DFT results

According to DFT (PBEsol), m-phase HfO2 with P21/c symmetry (polar-phase (111) in-plane lattice, ε_∥ = -2%, this phase in its lowest-energy epitaxial orientation) (remark: not checked against measurements; the monoclinic phase is strongly distorted) has a relative energy (polar Pca2_1 film = 0) of 2.1 meV per formula unit.